Calculated properties

K3Ba5Cu10Te16 (space group P4mm) (wavelength: 555, thickness: 200) was studied in r²SCAN, where its difference in %R between polarizations (λ = 555 nm) equals 14 points.
TiNa$_2$O$_3$ (space group C2/c) was studied in r²SCAN+rVV10, where its calculated minimum vertical gap between the valence and conduction bands equals 4.06 eV.
AcKO$_2$ (space group P6$_3$/mmc) was studied in PBEsol, of the electrons alone, at long wavelengths, where its index of refraction equals 1.914 and its birefringence equals 0.199.
Within r²SCAN, PtSbS (space group Pmn2$_1$) is found to have a solar absorptivity of a planar surface of 54 % and a daylight transmittance at a film thickness of 200 nm of 0.0 %.
Within r²SCAN, AlBr3 (space group C2/m) is found to have a crystal density of 3.88 g cm⁻³, an energy relative to competing phases of -334 meV per atom and a cohesive energy E$_c$ of 3.15 eV/atom. As measured, AlBr3 (P21/c) has a cohesive energy of 262 kcal/mol (298 K). As measured, AlBr3 (monoclinic, P21/c) has a density of 3.2 g/cm³ (298 K).
Within HSE, W$_2$BaTeO$_9$ (space group P2$_1$) is found to have a calculated minimum vertical gap between the valence and conduction bands of 4.76 eV and a calculated band gap with SOC of 4.55 eV.
Within r²SCAN, diopside (MgCaSi$_2$O$_6$) is found to have a crystal density of 3.27 g cm⁻³ and a cohesive energy E$_c$ of 6.21 eV/atom. Measurements on it find a density of 3.3 g/cm³ (diopside, specific gravity).
Hg$_2$YSr (space group Fm-3m) was studied in r²SCAN, where its net spin moment equals 0.0 μB per atom.
La$_2$CN$_2$F$_4$ (space group R-3m) was studied in HSE, where its calculated bandgap equals 4.9 eV.
CsCl-type Mg$_{0.5}$Hg$_{0.5}$ was studied in r²SCAN+rVV10, from the optical spectrum, where its conduction-electron plasma energy equals 9.78 eV.
Pt$_2$Pd$_2$Sr$_2$P$_3$ (space group I-4m2) was studied in r²SCAN, where its crystal density equals 8.50 g cm⁻³, its energy relative to competing phases equals -4 meV per atom, its cohesive energy E$_c$ equals 4.74 eV/atom and its density of states at the Fermi energy equals 0.33 per eV per atom.
B2 ZnLu was studied in r²SCAN, where its E$_{form}$ equals -0.4 eV/atom.
Cu$_3$Y$_3$Sb$_4$ (space group I-43d) was studied in r²SCAN, Reuss's bound at 300 K, where its r2SCAN-calculated K$_{Reuss}$ at room temperature equals 77.8 GPa.
RhLi$_2$ (space group P-3m1) was studied in GGA-PBE, where its cell volume per atom equals 14 A^3/atom.
Nb$_3$CsS$_6$ (space group P1) was studied in r²SCAN, where its crystal density equals 3.77 g cm⁻³, its energy relative to competing phases equals 42 meV per atom, its cohesive energy E$_c$ equals 5.15 eV/atom and its density of states at the Fermi energy equals 0.33 per eV per atom.
Within phonons alone in PBEsol, at 300 K, Be$_2$Pt$_3$Sr (space group P6/mmm) is found to have an electron mean free path λ (300 K) of 15.1 nm.
Within r²SCAN, BeSc (space group Cmcm) is found to have a largest atomic magnetic moment of 0.17 μ_B, a saturation magnetic polarisation J$_s$ of 0.13 T, a magnitude of the spin polarisation of the Fermi-level density of states of 36 % and a ferromagnetic stabilization energy relative to the lowest competing magnetic order of 8.4 meV per magnetic atom.
Al3BS6 (space group Cm) was studied in r²SCAN, where its cell volume per atom equals 18 A^3/atom.
Within PBEsol, harmonic, SnThSe (space group P4/nmm) is found to have a lowest non-acoustic phonon frequency at Γ using the PBEsol functional (negative values denote imaginary modes) of 64 cm-1, a highest Γ-point phonon frequency without LO-TO splitting (PBEsol) of 169 cm-1, a lowest phonon frequency at cell-doubling q-points (PBEsol, negative if imaginary) of 34 cm-1, a PBEsol minimum phonon frequency ω$_{min}$ (negative if imaginary, otherwise set to 0) of 0 cm-1, a highest phonon frequency calculated with PBEsol of 171 cm-1 and an average phonon wavenumber in GGA-PBEsol of 120 cm-1.
CaGeSe$_2$ (space group P2$_1$/m) was studied in r²SCAN, where its E$_{form}$ equals -1.2 eV/atom.
Within HSE, YBiS2I2 (space group Pmm2) is found to have a calculated bandgap of 2.5 eV.
NiMgAs (space group P4/nmm) was studied in r²SCAN, where its cell volume per atom equals 15 A^3/atom.
HgCuLuSe$_3$ (space group R3m) was studied in GGA-PBE, where its net spin moment equals 0.0 μB per atom.
MnBaGe (space group P4/nmm) was studied in r²SCAN, where its net spin moment equals 0.0 μB per atom.